Simulation summary

DFT (r2SCAN) predicts that a neutral V_Al center (site 4 of 4) in rhombohedral Al4HfZrC5 (No. 160) (cell size N_atoms = 33) (remark: doubtful) has a mean density of states in a window of roughly ±0.4 eV centred on EF of 0.278 states/eV per atom.

DFT-PBEsol predicts that rhombohedral TiNbC2 (No. 166) has a mean density of states in a window of roughly ±0.4 eV centred on EF of 0.314 states/eV per atom.